We ran rSCAN on SrCaAuP in F-43m and found that its hole effective mass m<sub>h</sub>* harmonically averaged over directions is 0.157 m_0.

We ran HISS on Ti<sub>3</sub>C<sub>2</sub> in R3m and found that its theoretical E<sub>g</sub> is 0.00 eV.

We ran r2SCAN+SOC on Ti<sub>5</sub>Pb in P2/m and found that its mean density of states in a window of roughly ±0.4 eV centred on E<sub>F</sub> is 1.131 states/eV per atom.

We ran r2SCAN+SOC on Ti3WZn2 in P4/mmm and found that its mean density of states in a window of roughly ±0.2 eV centred on E<sub>F</sub> is 0.750 states/eV per atom.

When CaCdH<sub>2</sub>O<sub>2</sub>F<sub>2</sub> in Pm is calculated with PBEsol, the volume is 11.6 Å^3/atom.

We ran AM05 on LaCuZnGa<sub>2</sub> in I-4m2 (remark: without LO-TO splitting) and found that its highest phonon wavenumber at q = 0 (without LO–TO splitting) is 232 1/cm.

When CdHg<sub>2</sub>S<sub>3</sub> in P3m1 is calculated with WC (remark: doubtful: it includes the strain energy of another functional's geometry), the enthalpy of formation is -0.34 eV/atom.

When Ti2PtRe in P4/mmm is calculated with PBEsol, the enthalpy of formation is -0.71 eV/atom.

We ran HISS on Sc2YAl2N5 in R3m (+3% biaxial strain in the (0001) plane, other dimensions held) and found that its theoretical E<sub>g</sub> is 1.83 eV.

When Sr2Pd in I4/mmm is calculated with PBEsol, the K<sub>0</sub> is 25 GPa.

When Rb<sub>2</sub>ZnF<sub>6</sub> in Fm-3m is calculated with r2SCAN, the enthalpy of formation is -2.19 eV/atom.

When K<sub>2</sub>CdTe<sub>2</sub> in Ibam is calculated with r2SCAN, the static ε<sub>r</sub> is 8.7.

When Ga<sub>3</sub>AlSb<sub>2</sub>As<sub>2</sub> in Fmm2 is calculated with HSE06, the enthalpy of formation is -0.35 eV/atom.

We ran MACE-MPA-0 (machine-learned potential) on MnSi<sub>4</sub> in Im-3m and found that its enthalpy of formation is 0.08 eV/atom.

We ran r2SCAN on MgVCl6 in R-3 (on the lattice of MgCrCl6) (remark: without LO-TO splitting) and found that its highest phonon wavenumber at q = 0 (without LO–TO splitting) is 341 1/cm.

We ran rigid-ion Morse (force field) on CaZn<sub>5</sub>O<sub>6</sub> in P31m and found that its lowest zone-centre optic mode frequency (negative when imaginary) is 110.2 1/cm.